Crystal & Symmetry & Case & Method & Remark & E$_{form}$ [eV] \\
\hline
NbNi$_2$ & #139 & neutral point defect V$_{Nb}$, 27-atom cell, Ni-rich & DFT (PBEsol) & - & 2.48 \\
HfTi$_5$C$_3$N$_3$ & #99 & neutral point defect C$_{N}$ (site 3 of 3), 48-atom cell, from the pure elements & MACE-MPA-0 (machine-learned potential) & - & 1.79 \\
TiIrSi & #157 & neutral point defect Ti$_{Ir}$, 27-atom cell, from the pure elements & SevenNet-l3i5 (machine-learned potential) & - & 0.08 \\
ordered Ga$_{0.625}$Al$_{0.375}$Se$_{0.5}$S$_{0.5}$ & #156 & neutral point defect Ga$_{S}$ (site 2 of 4), 48-atom cell, from the pure elements & DFT-LDA & doubtful: it includes the strain energy of another functional's geometry & 3.22 \\
GdBiO3 & Cm & neutral O vacancy (site 4 of 4), 30-atom cell, from the pure elements & HSE06 hybrid DFT & doubtful: it includes the strain energy of another functional's geometry & 3.90 \\
Y$_3$Au$_4$Si$_4$ & #71 & neutral point defect Au$_{Si}$ (3-fold site), 33-atom cell, from the pure elements & DFT (PBEsol) & - & 0.99 \\
ordered Hf$_{0.75}$Zr$_{0.25}$Sb$_{0.5}$As$_{0.5}$ & #156 & neutral point defect Hf$_{Zr}$, 32-atom cell, from the pure elements & HSE06 hybrid DFT & doubtful: it includes the strain energy of another functional's geometry & 0.45 \\
AuSn3 & C2 & neutral Sn vacancy (14-fold site), 32-atom cell, Sn-rich & PET-OMat-S (machine-learned potential) & - & 0.56 \\